LiC₆I (P3m1) by r2SCAN+rVV10 → mean atomic volume 14.5 Å³/atom